CCSD(T)//ωB97X-D3(BJ) run on gas-phase dissociative electron attachment e⁻ + AlHMeCl → AlHCl + CH3⁻ (remark: not checked against measurements) finished: thermochemical threshold energy at 0 K = 3.48 eV
HSE06 run on gallium(III) nitride (GaN), nitrogen vacancy (VN), charge +2, spin 1/2, about C3v symmetry, nucleus: N with 4 Ga at 1.88 to 2.00 Å, 3.3 Å from the atom with the most spin, mean of 3 alike (remark: this charge is never the stable one) finished: principal ¹⁴N hyperfine value (smallest in size) = 1.99 MHz, principal ¹⁴N hyperfine value (middle in size) = 2.00 MHz, principal ¹⁴N hyperfine value (largest in size) = 5.33 MHz, core-polarization part of the isotropic ¹⁴N hyperfine coupling = -0.99 MHz
PBEsol run on bixbyite indium(III) oxide, indium vacancy complexed with substitutional hafnium on the indium site (VIn–HfIn), in the lowest form on its migration path (remark: not checked against measurements) finished: lowest principal value of the elastic dipole (positive if it expands the crystal) (charge -2, Fermi level at the valence band top) = 0.7 eV, middle principal value of the elastic dipole (positive if it expands the crystal) (charge -2, Fermi level at the valence band top) = 2.4 eV, highest principal value of the elastic dipole (positive if it expands the crystal) (charge -2, Fermi level at the valence band top) = 6.1 eV
optB88-vdW//r²SCAN+rVV10 run on bare Pt(111), reaction [C5H14NSi]* + HfCl4 → Cl* + [C5H14NSi]HfCl3* at a full inhibitor layer of (dimethylamino)trimethylsilane (bound by SiMe3(NMe2) → SiC5H14N* + ½ H2; 1.8 per nm²), 1.67 nm² cell (remark: not checked against measurements; the top may be a constrained point on the way into the layer) finished: transition-state energy (relative to the separated reactants) = -0.27 eV
r²SCAN with semicore states run on In-Ga-Zn oxide (amorphous, 1:1:2 metal atomic ratio), O atom (bonded to 2 In and 2 Zn at 2.02 to 2.29 Å), defect-free, quenched sample 3 (remark: such values missed their lab check; a learned potential made the glass) finished: quadrupole coupling C_Q of ¹⁷O = 2.86 MHz
PBE0-D3(BJ)/SMD//B3LYP-D4 run on Si–N bond cleavage by H3PO4 at Si(NH2)2-NH in the Si(NH2)2NH(SiH2NH) ring (silicon nitride cluster model) in aqueous solution, 3 further explicit waters, etchant at 1 mol/L, associative path (remark: this method missed its lab check) finished: Gibbs energy of the reactant complex relative to the separated reactants (25 °C) = -13.5 kJ/mol, Gibbs energy of the first transition state relative to the separated reactants (Si-O forms, 25 °C) = 5.1 kJ/mol, Gibbs energy of the first intermediate relative to the separated reactants (adduct, 25 °C) = -44.5 kJ/mol, Gibbs energy of the second intermediate relative to the separated reactants (adduct, 25 °C) = -97.5 kJ/mol, Gibbs energy of the third transition state relative to the separated reactants (Si-N breaks, 25 °C) = -90.2 kJ/mol, Gibbs energy of the product complex relative to the separated reactants (25 °C) = -164.1 kJ/mol
r²SCAN+rVV10 run on Hf(NEtMe)4 adsorbed on Si(111), with one CH3 on each top Si atom, coverage 0.65 per nm², intact finished: deformation energy of the surface = 0.00 eV, deformation energy of the adsorbate = 0.04 eV, interaction energy of the deformed adsorbate and surface = -0.67 eV, nonlocal dispersion term of the adsorption energy = -0.51 eV
LAK on r²SCAN geometries run on amorphous InGaZnO4, Ga atom (neighbours O at 1.90, 1.91 and 2.01 Å; nearest metal Ga at 2.71 Å; 3.34 Å from the defect) with the most spin in its sphere at an O vacancy (charge +1; the missing O was bonded to 2 Ga and 1 Zn; nearest metals Ga at 1.1 Å, Zn at 2.1 Å, Ga at 2.8 Å, Ga at 3.0 Å and Ga at 3.2 Å) (remark: not checked against measurements; a learned potential made the glass; the isotropic part lacks core polarization; this form is never the stable one in HSE06) finished: isotropic ⁶⁹Ga hyperfine coupling = 4725 MHz, principal ⁶⁹Ga hyperfine value (smallest in size) = 4643 MHz, principal ⁶⁹Ga hyperfine value (middle in size) = 4647 MHz, principal ⁶⁹Ga hyperfine value (largest in size) = 4886 MHz
PBEsol ΔSCF on r²SCAN+rVV10 geometries run on OH-terminated α-cristobalite SiO2(101) bearing 4.9 single Si–OH groups per square nanometer, surface O atom (bonded to Si, and to Si of the adsorbate; 0.1 Å above the adsorbate-free surface's top heavy atom) beside the adsorbed product of the step O-Si(SiCl3)Cl2* + H2O → O-Si(SiCl3)Cl(OH)* + HCl (earlier: Si2Cl6 binds at O-H and loses Cl as HCl; SiCl3 = trichlorosilyl), coverage 0.61 per nm² (remark: its lab check passed, but had no case like this; the product may have lower forms) finished: core-level O 1s binding energy (from the vacuum level of the adsorbate-free surface, calibrated to one measured line) = 538.06 eV, core-level O 1s binding-energy shift (relative to the substrate's own line) = 0.12 eV
dielectric-dependent range-separated hybrid r²SCAN run on F adatom defect on a suspended 1T-SnSe2 monolayer (remark: the same atoms are lower as another defect; such values missed their lab check) finished: transition level above valence band (+1/0) = 1.08 eV, transition level below conduction band (+1/0) = 1.28 eV, transition level relative to the vacuum level (+1/0) = -5.96 eV, transition level above valence band (0/-1) = 1.39 eV, transition level below conduction band (0/-1) = 0.97 eV, transition level relative to the vacuum level (0/-1) = -5.66 eV
r²SCAN run on SrZn5 in Pnma, orthorhombic, r2SCAN structure, axes b < c < a finished: product ρλ of resistivity and mean free path (constant mean free path, along a) = 19.9 ×10⁻¹⁶ Ω m², product ρλ of resistivity and mean free path (constant mean free path, along b) = 19.5 ×10⁻¹⁶ Ω m², product ρλ of resistivity and mean free path (constant mean free path, along c) = 19.6 ×10⁻¹⁶ Ω m², product ρλ of resistivity and mean free path (constant mean free path, from the conductivity's mean over directions) = 19.7 ×10⁻¹⁶ Ω m²
RPBE on rescaled rev-vdW-DF2 geometries run on Si-terminated CoSi2(111) slab with B substituted at one Si site 6.1 Å below the surface (remark: the same calculation in rev-vdW-DF2 missed its lab check on pure metals; the thin clean slab is slightly more stable with its upper planes slid; a whole plane shifted sideways, so it may depend on the slab's size) finished: substitution energy (B taken from gaseous BH3 minus 3/2 H2, Si returned to solid Si) = 0.63 eV
r²SCAN run on 4H-silicon carbide in P63mc, hexagonal, substitutional phosphorus on the silicon site complexed with substitutional nitrogen on the carbon site (PSi–NC), in its lowest form at each charge (remark: the pair may not be bound; not checked against measurements) finished: transition level above valence band (+2/0) = 1.61 eV, pressure coefficient of the transition level's height above the valence band (+2/0) = 15 meV/GPa, pressure coefficient of the transition level's depth below the conduction band (+2/0) = -13 meV/GPa
scalar-relativistic CCSD(T) run on Li + Ir system (two neutral atoms in free space), lowest electronic state found, classical scattering by the repulsive part of the potential, by centre-of-mass energy (remark: not checked against measurements) finished: momentum-transfer cross section (at 100 eV) = 2.04 Å², momentum-transfer cross section (at 300 eV) = 1.14 Å², momentum-transfer cross section (at 1000 eV) = 0.526 Å², momentum-transfer cross section (at 3000 eV) = 0.224 Å²
r²SCAN+rVV10 run on nitrogen-deficient layered hexagonal Al0.67Sc0.33N (no buckling allowed) with Mg at a cation fraction of 12.5% compensated by vacancies at 4.17% of the nitrogen positions, stress-free, one quasi-random Al26Sc16Mg6N46 cell finished: mean Bader charge of Al = 2.50 e, mean Bader charge of Sc = 1.87 e, mean Bader charge of Mg = 1.68 e, mean Bader charge of N = -2.28 e
rev-vdW-DF2 run on atomic S adsorbed on clean Mo(110), coverage 0.89 per nm² finished: shortest bond from adsorbate S to surface Mo = 2.39 Å